{"compound": "α-Al₂O₃(11̄02) fluorinated to 8.2 terminal F plus 8.2 bridging F per nm²", "system": "surface O atom (bonded to 3 Al; 2.5 Å below the adsorbate-free surface's top heavy atom; one of 2 alike) beside reacted HfCl4 (split into Cl3Hf (on F) and Cl (on Al)), θ = 0.82 nm⁻²", "method": "PBEsol ΔSCF on r2SCAN+rVV10 geometries", "remark": "its lab check passed, but had no case like this; the surface is metastable, as it has a lower form; other products may be lower", "EB(O 1s) (adsorbate-free surface E_vac = 0, calibrated to one experimental line) [eV]": 540.22, "ΔBE(O 1s) vs. the substrate peak [eV]": -0.76}
{"compound": "low-cristobalite SiO₂(101) covered with OCH₃ at an areal density of 4.9 nm⁻²", "system": "surface O atom (bonded to Si, and to Ga of the adsorbate; 1.3 Å below the adsorbate-free surface's top heavy atom) beside reacted GaMe3 (split into C2H6Ga (on O) and C2H6 (with CH3 from the slab, with no bond to the surface)), θ = 0.61 nm⁻²", "method": "HSE06 ΔSCF on r2SCAN+rVV10 geometries", "remark": "its lab check passed, but had no case like this; other products may be lower", "EB(O 1s) (adsorbate-free surface E_vac = 0, calibrated to one experimental line) [eV]": 535.19, "ΔBE(O 1s) vs. the substrate peak [eV]": -1.61}